DFT results

At the LDA level, CdNa₆Ge₂ (#12) shows a density of states within about 0.4 eV of the Fermi level of 0.199 states/eV per atom. According to r2SCAN, a neutral Ca vacancy defect (Vac_Ca) in NiLaCa₂Sr (#123) (30 atoms/cell) has a density of states within about 0.4 eV of the Fermi level of 0.888 states/eV per atom. According to PBEsol, Pd replacing Pt (Pd_Pt) (site 3 of 4) in In₂Pt₉W (#123) (1 out of 18) has a density of states within about 0.4 eV of the Fermi level of 0.521 states/eV per atom. According to r2SCAN, Nb₂Ta₃HfN₆ (#156) has a density of states within about 0.4 eV of the Fermi level of 0.205 states/eV per atom. According to r2SCAN, H replacing O (H_O) (next to 2 Cu) in CuBa₂O₃ (#71) (1 out of 15) has a density of states within about 0.4 eV of the Fermi level of 0.148 states/eV per atom. At the HSEsol level, W replacing Zr (W_Zr) in AlB2-type ZrB₂ (1 out of 8) shows a density of states within about 0.4 eV of the Fermi level of 0.141 states/eV per atom. At the optB88-vdW level, SnInAg (#10) shows a density of states within about 0.4 eV of the Fermi level of 0.380 states/eV per atom. At the MS0 level, Sn₃Au₄Sb (#25) shows a density of states within about 0.4 eV of the Fermi level of 0.420 states/eV per atom. According to r2SCAN, Ge replacing vanadium (Ge_V) (12-fold site) in V₃B₂ (#127) (1 out of 18) has a density of states within about 0.4 eV of the Fermi level of 0.373 states/eV per atom. At the r²SCAN+rVV10 level, Mn replacing Ta (Mn_Ta) (next to 8 Nb) in Nb₅Ta₄ (#164) (1 out of 16) shows a density of states within about 0.4 eV of the Fermi level of 1.250 states/eV per atom. According to r²SCAN-L, NiRuSi (#62) has a density of states within about 0.4 eV of the Fermi level of 0.824 states/eV per atom. According to r2SCAN, a neutral Mg antisite on the Ag site (Mg_Ag) in SnAgMg (#216) (24 atoms/cell) has a density of states within about 0.4 eV of the Fermi level of 0.318 states/eV per atom. According to r2SCAN, Pb replacing Si (Pb_Si) in Hf₅Si₃ (#193) (1 out of 12) has a density of states within about 0.4 eV of the Fermi level of 0.466 states/eV per atom. At the r²SCAN+SOC level, a neutral Ba vacancy defect (Vac_Ba) in La₃MgBa₃Se₈ (#166) (30 atoms/cell) shows a density of states within about 0.4 eV of the Fermi level of 0.001 states/eV per atom. According to MS-PBEl, Cd replacing Ga (Cd_Ga) (14-fold site) in Ga₃RuSc (#221) (1 out of 18) has a density of states within about 0.4 eV of the Fermi level of 0.368 states/eV per atom. According to r2SCAN, In replacing Sn (In_Sn) (next to 2 Ge and 2 Sn) in Sn₃SiGe₄ (#25) (1 out of 12) has a density of states within about 0.4 eV of the Fermi level of 0.107 states/eV per atom. According to LDA, Ti4NiAgAl6 (Imm2) has a density of states within about 0.4 eV of the Fermi level of 0.703 states/eV per atom. According to HSEsol, neutral C in an interstitial position (Cᵢ) in IrBa (#194) (32 atoms/cell) (remark: doubtful) has a density of states within about 0.4 eV of the Fermi level of 0.382 states/eV per atom. At the LDA level, Cl replacing S (Cl_S) (site 3 of 5) in Hf₃S₅Te (#156) (1 out of 20) shows a density of states within about 0.4 eV of the Fermi level of 0.277 states/eV per atom. According to r²SCAN-L, Bi substituting for Sb (5-fold site) in Ba2ScPd4Sb3 (P-4m2) (6.67% Bi) has a density of states within about 0.4 eV of the Fermi level of 0.567 states/eV per atom. According to r²SCAN+rVV10, Pt replacing Pd (Pt_Pd) (13-fold site) in Pd₅Ca₄Ba (#123) (1 out of 20) has a density of states within about 0.4 eV of the Fermi level of 0.331 states/eV per atom. According to r²SCAN+SOC, a neutral Sc vacancy defect (Vac_Sc) in Hf₄ScN₄ (#87) (36 atoms/cell) has a density of states within about 0.4 eV of the Fermi level of 0.300 states/eV per atom. According to r2SCAN, Se replacing S (Se_S) (site 3 of 6) in SnTaHfS₆ (#156) (1 out of 24) has a density of states within about 0.4 eV of the Fermi level of 0.230 states/eV per atom. According to r2SCAN, Ti₂SiWC₄ (#8) has a density of states within about 0.4 eV of the Fermi level of 0.279 states/eV per atom.